Simulation summary

compound; symmetry; system; functional; remark; γ_surf [J/m2]
Ti2Os4SnGe; P4/mmm; (1 0 3) surface plane; r2SCAN; -; 2.60
germanium telluride (GeTe); Pnma; (0 1 1) surface plane; r2SCAN+rVV10; -; 0.33
AlTiO3; R-3; (01-12) surface; r2SCAN; -; 1.48
LiCa7Te8F48; I4mm; (1 0 1) surface plane; r2SCAN; perhaps lowered by a distortion; 0.16
Fe5Zn; P4/mmm; (1 1 0) surface plane; r2SCAN; -; 2.22
YHf2B6; P6/mmm; (11-21) surface plane; r2SCAN; -; 2.60
TbIr2P; Pnma; (2 1 1) surface plane; r2SCAN; -; 1.35
ScNi3Cu2; P213; (201) surface; r2SCAN; -; 2.12
defect pyrochlore CsTaTeO6; Imma; (2 1 1) surface plane; r2SCAN; -; 1.13
BaAg3ZnTa3O12; R-3; (12-32) surface plane; r2SCAN; -; 0.84
full-Heusler ScCo2Ge; -; (1 1 0) surface plane; r2SCAN; -; 1.67
BaAuSb; P6_3/mmc; (11-23) surface plane; r2SCAN; -; 0.62